| Formula | System | Functional | Remark | Result |
|---|---|---|---|---|
| SiO2(101) (α-cristobalite, single SiOH: 4.9 nm⁻²) | Ta atom (in Cl3HOTa; bonded to O and 3 Cl, and to 2 O of the surface) of the adsorbed product of the step O-TaCl4* + H2O → O-TaCl3(OH)* + HCl (earlier: TaCl5 binds at O-H and loses Cl as HCl), at a coverage of 0.61/nm² | HSE06 ΔSCF on r2SCAN+rVV10 geometries | its lab check passed, but had no case like this; its calibration, in a metal, may not carry over; the product may have lower forms; less sure for a transition metal in a compound | EB(Ta 4f7/2) (adsorbate-free surface E_vac = 0, calibrated to one experimental line) 33.30 eV |
| clean Ru(0001) | Ta atom (in C8H24N4Ta; bonded to 4 N, and to 3 Ru of the surface) of the adsorbed product of the step Ta(NMe2)5 → Ta(NMe2)4* + NMe2*, at a coverage of 0.99/nm² | r2SCAN ΔSCF on r2SCAN+rVV10 geometries | its lab check passed, but had no case like this; its calibration, in a metal, may not carry over; the product may have lower forms; less sure for a transition metal in a compound | Ta 4f7/2 binding energy (referenced to the Fermi level, calibrated to one measured line) 23.98 eV |
| structurally distorted (100)-oriented cubic TaN with a bare surface | surface Ta atom (bonded to 5 N, and to F of the adsorbate; 0.6 Å below the adsorbate-free surface's top heavy atom; one of 4 alike) beside intact adsorbed MoF6, at a coverage of 0.65/nm² | RPBE ΔSCF on r2SCAN+rVV10 geometries | its lab check passed, but had no case like this; the thin slab distorts; the surface is metastable, as it has a lower form; the slab is probably too thin, so it may be 0.4 eV off; its calibration, in a metal, may not carry over; at best metastable, as a reacted form is lower | Ta 4f7/2 binding energy (referenced to the Fermi level, calibrated to one measured line) 23.97 eV |
| β-Si3N4(0001) slab terminated by 6.0 NH2 and 6.0 NH per square nanometer of surface | Ta atom (in C6H20N4Ta; bonded to 4 N, and to N of the surface) of the adsorbed product of the step N-Ta(NMe2)4* + NH3 → N-Ta(NH2)(NMe2)3* + HNMe2 (earlier: Ta(NMe2)5 binds at N-H and loses NMe2 as HNMe2), at a coverage of 0.67/nm² | r2SCAN ΔSCF on r2SCAN+rVV10 geometries | its lab check passed, but had no case like this; its calibration, in a metal, may not carry over; the product may have lower forms; less sure for a transition metal in a compound | EB(Ta 4f7/2) (adsorbate-free surface E_vac = 0, calibrated to one experimental line) 28.71 eV |
| amorphous Ta2O5 with a surface OH density of 4.7 nm⁻² | - | HSE06 ΔSCF on r2SCAN+rVV10 geometries | its lab check passed, but had no case like this; one small patch, and a learned potential made the glass; the surface is metastable, as it has a lower form; its calibration, in a metal, may not carry over | EB(Ta 4f7/2) (interior site ~6 Å deep, E_vac = 0, calibrated to one experimental line) 31.19 eV |
| bare Ta(110) | surface Ta atom (bonded to 10 Ta, and to Cl of the adsorbate; level with the adsorbate-free surface's top heavy atom; one of 2 alike) beside reacted HCl (split into Cl (on Ta) and H (on Ta)), coverage 0.81 per nm² | RPBE ΔSCF on r2SCAN+rVV10 geometries | other products may be lower | Ta 4f7/2 binding energy (referenced to the Fermi level, calibrated to one measured line) 22.04 eV; Ta 4f7/2 core-level shift with respect to the substrate line 0.47 eV |
| clean Mo(110) | Ta atom (in C8H24N4Ta; bonded to 4 N, and to Mo of the surface) of the adsorbed product of the step Ta(NMe2)5 → Ta(NMe2)4* + NMe2*, at a coverage of 0.89/nm² | RPBE ΔSCF on r2SCAN+rVV10 geometries | its lab check passed, but had no case like this; its calibration, in a metal, may not carry over; the product may have lower forms; less sure for a transition metal in a compound | Ta 4f7/2 binding energy (referenced to the Fermi level, calibrated to one measured line) 23.72 eV |
| adsorbate-free Si(100) with buckled Si-Si dimers in a p(2×2) arrangement | Ta atom (in C8H24N4Ta; bonded to 4 N, and to Si of the surface) of reacted Ta(NMe2)5 (split into C6H18N3Ta (on Si) and 2 × C2H6N (on Si)), at a coverage of 0.85/nm² | HSE06 ΔSCF on r2SCAN+rVV10 geometries | its lab check passed, but had no case like this; its calibration, in a metal, may not carry over; other products may be lower; less sure, as electrons probably drifted into a level that the hole pulls down; less sure for a transition metal in a compound | EB(Ta 4f7/2) (adsorbate-free surface E_vac = 0, calibrated to one experimental line) 30.10 eV |
| bare Ir(111) | Ta atom (bonded to 5 N, and to 2 Ir of the surface) of intact adsorbed Ta(NMe2)5, coverage 0.98 per nm² | RPBE ΔSCF on r2SCAN+rVV10 geometries | its lab check passed, but had no case like this; partly dissociated, with a bond stretched by over 18%; its calibration, in a metal, may not carry over; less sure for a transition metal in a compound | Ta 4f7/2 binding energy (referenced to the Fermi level, calibrated to one measured line) 24.14 eV |
| bare W(110) | Ta atom (in Cl4Ta; bonded to 4 Cl, and to 4 W of the surface) of reacted TaCl5 (split into Cl4Ta (on W) and Cl (on W)), coverage 0.88 per nm² | PBEsol ΔSCF on r2SCAN+rVV10 geometries | its lab check passed, but had no case like this; its calibration, in a metal, may not carry over; other products may be lower; less sure for a transition metal in a compound | Ta 4f7/2 binding energy (referenced to the Fermi level, calibrated to one measured line) 23.47 eV |